Computed values

Calculations on a Mo-on-In substitution (MoIn) in bixbyite In$_{2}$O$_{3}$ (space group Ia$\bar{3}$) (24d Wyckoff site, 6-fold oxygen coordination, average distance 2.19 Å, chemical potentials equal to those of the pure elements) with rev-vdW-DF2 with HSE06 band edges (remark: a lower state may be missing; not checked against measurements) yield a formation energy (E$_{F}$ = E$_{g}$/2) of -3.30 eV and an equilibrium charge state for a mid-gap Fermi level of 3 e. Calculations on the first intermediate in the aqueous oxidation of the Si-Si bond of SiF-Si at a corner of a ten-atom cage cut from silicon and capped with H, as on a (111) face (a cluster model of silicon) by HO2⁻ (3 further explicit waters, etchant at 1 mol/L, multistep oxidation; at this point: adduct) with B3LYP-D4/C-PCM yield a Si-Si bond distance (bond to the leaving group) of 2.360 angstrom, a new Si–O bond length of 1.718 angstrom and an angle between the newly bound group and the leaving group at the reaction center of 120 degrees. Calculations on bis(cyclopentadienyl)ruthenium adsorbed on Cu2O(100) with 5.6 bridging OH per nm² (a model of copper's native oxide) (1.43 nm² cell) with transition-state theory on r2SCAN+rVV10 (remark: not checked against measurements) yield a molecular desorption activation energy from the local Arrhenius slope at 250 °C of 0.79 eV, a log₁₀ of the Arrhenius prefactor for desorption of the intact molecule, in s⁻¹, at 250 °C of 16.3, a log10 of the molecular desorption rate constant in s⁻¹ at 150 °C of 6.9, a log10 of the molecular desorption rate constant in s⁻¹ at 250 °C of 8.7, a log10 of the molecular desorption rate constant in s⁻¹ at 350 °C of 9.9 and a log10 of the molecular desorption rate constant in s⁻¹ at 450 °C of 10.8. With DFT (r2SCAN), we obtain for an O atom (bonded to 3 In and 1 Zn; 3.86 Å from the defect) at interstitial H (charge -1; as H on metal; nearest metals Ga at 1.6 Å, Zn at 1.8 Å, Zn at 2.5 Å, Ga at 2.6 Å and Zn at 2.7 Å) in a-InGaZnO$_{4}$ (cooling rate 3 K/ps) (remark: not checked against measurements; a learned potential made the glass; usually not the lowest form at this charge; without the cell's charged background, about 0.2 eV higher per unit of positive charge; with the core hole its sign may differ) an O 1s XPS binding energy shift (initial-state approximation) referenced to the mean of all O sites in the defect-free film of -0.10 eV and an O 1s BE shift (initial state only, same atom, defective minus pristine) of -0.02 eV. Calculations on an O atom (neighbours In at 2.06 Å (which has 5 O), In at 2.16 Å (5 O), In at 2.32 Å (6 O); 2.36 Å from the defect) at an O vacancy (charge +2; the missing O was bonded to 4 In; nearest metals In at 2.1 Å, In at 2.2 Å, In at 2.4 Å, In at 2.8 Å and In at 3.6 Å) in In-Zn-O in the amorphous phase (In:Zn at. ratio 5:1) with DFT (r2SCAN) (remark: not checked against measurements; a learned potential made the glass; without the cell's charged background, about 0.2 eV higher per unit of positive charge; with the core hole its sign may differ) yield an O 1s XPS binding energy shift (initial-state approximation) referenced to the mean of all O sites in the defect-free film of 0.02 eV and an O 1s BE shift (initial state only, same atom, defective minus pristine) of 0.39 eV. Calculations on 4H-SiC (P63mc) with Ga on 2.78% of the C sites (1.3×10²¹ cm⁻³) (periodic array of neutral dopants, site beside 4 Si (hexagonal), at the undoped r2SCAN lattice, site symmetry 3m, no spin-orbit coupling) with TASK on r2SCAN geometries (remark: not checked against measurements; another form is close in energy, and other methods may prefer it; the valence band edge is ill-defined) yield a doping-induced shift of the lowest level of the split valence band edge (majority spin) of -0.197 eV, a majority-spin spectral weight of the lowest VBM sublevel of 75 %, an energy shift on doping of the second-lowest component of the split valence band maximum in the majority-spin channel of 1.369 eV and a 2nd-lowest E$_{v}$ sublevel spectral weight (majority spin) of 19 %. Calculations on a substrate-free ZrO$_{2}$ film with a thickness of 8 cation layers, cut parallel to the (101) plane of the polar Pca21 crystal (polar axis along c, 4 H$_{2}$O adsorbed on each surface and 1 H⁺ transferred from the positive to the negative surface per 37 Å² cell) with r2SCAN+rVV10 (remark: not checked against measurements; some molecules are loosely bound and turn easily; sensitive to the arrangement of H) yield a vacuum level (VL) offset of the +P face with respect to the −P face of 1.29 eV and an IE shift vs. bare film (from bulk E$_{v}$, avg. of both faces) of -1.03 eV. Calculations on an Au-on-C substitution (AuC) in 4H-SiC (4H structure, h site of the C sublattice, defect charge +1, 1 × 10^20 defects per cm³, scattering by free carriers omitted) with PBEsol (partly with r2SCAN force constants) + T-matrix and Boltzmann transport (remark: the same calculation in r2SCAN missed its lab check on dopants that give free carriers; from a small supercell, whose images affect the defect strongly) yield a mean rate of pure mass-difference scattering of phonons by defects at 2 THz of 6.3 ns⁻¹, a mean rate of pure mass-difference scattering of phonons by defects at 3 THz of 100 ns⁻¹, a mean rate of pure mass-difference scattering of phonons by defects at 4 THz of 820 ns⁻¹, a mean rate of pure mass-difference scattering of phonons by defects at 6 THz of 100 ns⁻¹, a mean rate of pure mass-difference scattering of phonons by defects at 8 THz of 60 ns⁻¹ and a mean rate of pure mass-difference scattering of phonons by defects at 12 THz of 89 ns⁻¹.